Computed values

Task: estimate the HSE06-D3(BJ)//r2SCAN+rVV10 result for the etch step (*Si)GeHCl2 + HF(g) → *SiH + GeHCl2F(g) (HF breaking the last Ge-Si back bond) on Si(111), with one H on each top Si atom (1.15 nm² cell) (remark: r2SCAN+rVV10 missed its lab check on barriers).
Answer: activation energy Ea with respect to the adsorbed reactant state 2.23 eV, TS energy relative to isolated reactants 1.98 eV and Ea,rev (from adsorbed products) 1.96 eV

Task: estimate the HSE06-D3(BJ)//r2SCAN+rVV10 with a CCSD(T) cluster correction result for the reaction O-MoCl4* + Si2H6 → O-MoHCl3* + SiH2(SiH3)Cl (ligand swap with a co-reactant; following O-H* + MoCl5 → O-MoCl4* + HCl; the grafted Mo is bonded to one O of the surface) on alpha-cristobalite SiO2 (101) surface, single silanol coverage 4.9 /nm² (1.63 nm² supercell) (remark: not checked against measurements).
Answer: energy barrier measured from the adsorbed state 0.70 eV, ETS relative to separated reactants 0.32 eV, Ea,rev (from adsorbed products) 1.05 eV and effective energy barrier including the desorption step (largest climb from any state to any later state) 0.70 eV

Q: What does r2SCAN+rVV10 give for the reaction O-SiMe2(NMe2)* + H2O → O-SiMe2(OH)* + HNMe2 (co-reactant's ligand exchange; following O-H* + SiMe2(NMe2)2 → O-SiMe2(NMe2)* + HNMe2; the grafted Si is bonded to one O of the surface) on hydroxylated α-Al2O3(0001), with 15.3 bridging OH per nm² (1.37 nm² cell) (remark: this method missed its lab check on barriers)?
A: The energy barrier measured from the adsorbed state is 1.63 eV, the ETS relative to separated reactants is 0.97 eV and the Ea,rev (from adsorbed products) is 1.90 eV.

Task: estimate the optB88-vdW//r2SCAN+rVV10 result for the reaction PhSH → SPh* + H* (by S-H scission; PhSH = benzenethiol) on a-HfO2 slab with 6.7 surface OH per nm² (surface cell area 1.19 nm²) (remark: r2SCAN+rVV10 missed its lab check on barriers; one patch of a glass that a learned potential made).
Answer: reaction barrier from the adsorbed state 0.13 eV and ETS relative to the separated reactants -0.99 eV

Q: What does r2SCAN+rVV10 give for the etch step (*Ge)2(*GeH)Ge(OH) + HF(g) + H2O(g) → (*Ge)2(*GeH)GeF + H2O(g) + H2O(g) (HF replacing OH, with H2O as the proton's relay) on OH/H-terminated Ge(100)-(2×1), one OH and one H per dimer, with the OH groups all on one side of the row (at a site where one Ge atom starts bonded to O at 1.80, Ge at 2.44, Ge at 2.45, Ge at 2.51 Å, 1.28 nm² cell) (remark: this method missed its lab check on barriers)?
A: The energy barrier from the adsorbed state is 0.52 eV, the transition state energy with respect to the separated reactants is -0.94 eV, the reverse activation barrier relative to the adsorbed products is 0.29 eV and the overall activation barrier including product desorption (maximum energy increase from any state to a subsequent one) is 1.17 eV.

Task: estimate the ωB97M-V//r2SCAN+rVV10 with a CCSD(T) cluster correction result for the reaction SiH3Cl(g) → SiH3* + Cl* (dissociative adsorption; SiH3 goes to the Ge atom and Cl to the Si atom) at the two atoms of one dimer (bare Si and bare Ge) on otherwise H-terminated Si(001)-(2×1) (2.36 nm² supercell) (remark: r2SCAN+rVV10 missed its lab check on barriers).
Answer: energy barrier measured from the adsorbed state 0.29 eV, ETS relative to separated reactants -0.17 eV, reverse activation energy 2.09 eV and energetic span of the reaction path (largest rise from any state to a later one) 0.29 eV

Q: What does r2SCAN+rVV10 give for the etch step (*N)2SiF2 + H2O(g) → (*N)SiF2(OH) + *NH (H2O breaking the Si-N back bond; once the site has reacted with 1 HF) on Si3N4 (amorphous, surface NH2: 4.3 nm⁻², surface NH: 4.3 nm⁻²) (Si site with initial bond lengths Si-F 1.59, 1.60 Å and Si-N 1.72, 1.73 Å, breaking the 1.72 Å bond, 1.16 nm² cell) (remark: this method missed its lab check on barriers; its edge-sharing tetrahedra may be unusually reactive; one patch of a glass that a learned potential made; one site of one small amorphous model; the surface is metastable, as it has a lower form)?
A: The activation energy Ea with respect to the adsorbed reactant state is 1.68 eV, the TS energy relative to isolated reactants is 1.00 eV and the reverse activation energy is 1.48 eV.

Q: What does rev-vdW-DF2//r2SCAN+rVV10 give for the reaction H* + H* → H2(g) (recombinative desorption) at neighbouring atoms of two dimers in one row (Si-H and Si-H) on H-covered Si(001)-2×1, with one C atom in the nearest like top site that isn't bonded to the site (2.36 nm² cell) (remark: r2SCAN+rVV10 missed its lab check on barriers)?
A: The activation energy barrier (Ea) is 2.09 eV, the Ea,rev (from adsorbed products) is -0.05 eV and the effective energy barrier including the desorption step (largest climb from any state to any later state) is 2.22 eV.

Q: What does HSE06-D3(BJ)//r2SCAN+rVV10 give for the reaction CH3* + H* → CH4(g) (recombinative desorption) at two neighbouring top atoms (Ga-CH3 and Ga-H) on otherwise H-covered GaN(0001), strained by −3.0% in its plane (H on three top atoms in four, 0.99 nm² cell) (remark: r2SCAN+rVV10 missed its lab check on barriers)?
A: The activation energy barrier (Ea) is 2.62 eV and the Ea,rev (from adsorbed products) is 0.42 eV.

Task: estimate the r2SCAN+rVV10 result for the reaction AcOH → OAc* + H* (by O-H scission; AcOH = acetic acid) on W(110) (clean surface) (surface cell area 1.13 nm²) (remark: this method missed its lab check on barriers; the adsorbed molecule has a nearly broken bond).
Answer: reaction barrier from the adsorbed state 0.99 eV

Q: What does RPBE//r2SCAN+rVV10 give for the reaction PH3(g) → PH2* + H* (dissociative adsorption; PH2 goes to the Si atom and H to the Sb atom) at the two atoms of one dimer (bare Si and bare Sb) on clean Si(001)-2×1 (2.36 nm² cell) (remark: r2SCAN+rVV10 missed its lab check on barriers; the adsorbed state is at another site)?
A: The energy barrier measured from the adsorbed state is 1.32 eV.

Q: What does r2SCAN+rVV10 give for the reaction Ru(EtCp)(dmpd) → C14H19Ru* + H* (by C-H scission; Ru(EtCp)(dmpd) = (2,4-dimethylpentadienyl)(ethylcyclopentadienyl)ruthenium) on bare Ru(0001) (1.01 nm² cell) (remark: this method missed its lab check on barriers; a lower path may exist; crowded by its periodic images; the adsorbed molecule has a nearly broken bond)?
A: The reaction barrier from the adsorbed state is 1.58 eV.